First-principles data

When AlGaIn2P4 in #8 (-3% biaxial strain in the (001) plane) is calculated with r2SCAN, the lattice constant a is 12.91 Å, the lattice constant b is 3.889 Å, the lattice constant c is 7.120 Å, the density is 4.230 g/cm³, the mean distance to the nearest neighbour is 2.382 Å and the shortest distance from Ga to its first shell of neighbours is 2.338 Å.
We ran B3LYP on SnPbO2 in #119 and found that its calculated band gap is 1.57 eV.
When a two-dimensional structure of Sc2SnTe4 is calculated with LDA, the ionization potential is 5.38 eV.
When Sn6Si5C in #156 is calculated with r2SCAN, the calculated band gap is 0.00 eV.
When Sn2V3Nb3 in #155 (-0.8% biaxial strain in the (0001) plane) is calculated with RPBE, the calculated band gap is 0.00 eV.
When Cu4ZrLu2Ca in #166 (-1.5% uniaxial strain along [0001]) is calculated with PBEsol, the density of states within about 0.2 eV of the Fermi level is 0.775 states/eV per atom.
We ran LDA on KAsTe2 in #127 (remark: doubtful: it includes the strain energy of another functional's geometry) and found that its formation energy is -0.23 eV per atom.
We ran CHGNet 0.3.0 (machine-learned potential) on Ge3Si3N8 in Cc (+3% biaxial strain in the (001) plane, other dimensions held) and found that its energy relative to the unstrained cell is 23.62 meV/atom and its mean in-plane stress, positive in tension is 10.30 GPa.
We ran SevenNet-0 (machine-learned potential) on Zn6VNb in #123 (-1.5% biaxial strain in the (001) plane) and found that its volume is 14.7 Å³ per atom.
We ran MACE-MPA-0 (machine-learned potential) on a sheet of ScSbSeTe2 and found that its formation energy is -0.76 eV per atom.
We ran PBE+D4 on water (H2O) in #102 (remark: doubtful: it includes the strain energy of another functional's geometry) and found that its energy relative to the C2221 structure is 8.44 meV/atom.
When FeAu2Ni in P4/mmm is calculated with PET-OMat-S (machine-learned potential) (remark: not the ground state; without LO-TO splitting), the highest zone-center phonon frequency is 206 cm⁻¹.
We ran PET-OMat-S (machine-learned potential) on CuPt3 in #47 and found that its volume is 14.8 Å³ per atom.
We ran PET-OMAD-S+D3(BJ) (machine-learned potential) on AlAgCl2Br2 in #8 (remark: without LO-TO splitting) and found that its highest zone-center phonon frequency is 389 cm⁻¹.
We ran PET-MAD-S 1.6 (machine-learned potential) on Bi2Al2Li3 in #12 and found that its formation energy is -0.24 eV per atom.
When magnesium metagermanate (MgGeO3) in #99 is calculated with LDA, the lowest optical phonon at the zone centre (negative if imaginary) is -84.33 cm⁻¹.
We ran rev-vdW-DF2 on AlB3As4 in #44 (at 3 GPa) (remark: doubtful: the average over energy may be far from the value at the Fermi level itself, and can even change the other way) and found that its density of states within about 0.4 eV of the Fermi level is 0.159 states/eV per atom.
When ZrGeO4 in Cmmm is calculated with PBE+U, the hole mass (harmonic mean over directions) is 1.768 m_e, the shear modulus (Hill average) is 102.6 GPa, the Young's modulus (Hill average) is 262.6 GPa, the Poisson's ratio (Hill average) is 0.280 and the longitudinal speed of sound in a polycrystal is 7.809 km/s.
When Nb2SiC in P4/mmm (+1% biaxial strain in the (001) plane) is calculated with PBE, the strain normal to the (001) plane is -0.348 %.
When PtRb2H4 in #139 is calculated with PBEsol, the density is 4.350 g/cm³, the mean distance to the nearest neighbour is 2.020 Å, the lattice constant a is 5.908 Å, the lattice constant c is 8.094 Å and the mean distance from the Rb site to its 8 nearest neighbours is 2.941 Å.
When InCa2Li in #225 is calculated with PBEsol, the elastic constant C44 is 31.66 GPa, the Poisson's ratio (Hill average) is 0.214, the longitudinal speed of sound in a polycrystal is 4.400 km/s, the transverse speed of sound in a polycrystal is 2.654 km/s and the elastic Debye temperature is 288.7 K.
We ran PBEsol on In6P3As2Sb in P3m1 (-1.5% biaxial strain in the (0001) plane) and found that its strain normal to the (0001) plane is 0.948 %.
We ran MS2 on RuCoSi4 in R-3m and found that its calculated band gap is 0.00 eV.
We ran PBE on Co2OS in #187 (at 10 GPa) and found that its volume is 10.0 Å³ per atom.
We ran PW91 on Zn3Au in #221 (on the lattice of AuCu3) and found that its density of states within about 0.2 eV of the Fermi level is 0.209 states/eV per atom, its shear modulus (Hill average) is 45.71 GPa, its Young's modulus (Hill average) is 127.2 GPa, its elastic constant C11 is 236.5 GPa, its elastic constant C12 is 173.8 GPa and its elastic constant C44 is 58.87 GPa.
When BiMgLi2 in #123 is calculated with PET-OMAD-S (machine-learned potential), the volume is 20.5 Å³ per atom.
We ran SCAN on Cr4NiMgO8 in #216 and found that its net magnetic moment is 1.00 μB per atom.
When Ba3BPO3 in #194 (+2% biaxial strain in the (0001) plane) is calculated with r2SCAN, the lowest optical phonon at the zone centre (negative if imaginary) is 44.58 cm⁻¹, the mean electronic relative permittivity is 4.688 and the long-wavelength refractive index (mean over directions) is 2.165.
We ran PBE on Lu2RuCoC2 in Pmmm and found that its volume is 14.8 Å³ per atom.
When PbSi2C2Sn in #156 is calculated with rev-vdW-DF2, the density is 6.737 g/cm³, the mean distance to the nearest neighbour is 2.127 Å, the lattice constant a is 3.160 Å, the lattice constant c is 23.15 Å and the mean distance from the Pb site to its first shell of neighbours is 2.831 Å.
When Sn2CSi5 in #35 (at 4 GPa) is calculated with PBE0 (remark: doubtful: the k-points may have missed a band edge, or a crossing of bands), the calculated band gap is 0.43 eV.
We ran PBEsol on ordered InP0.25As0.75 in #38 and found that its formation energy is -0.19 eV per atom.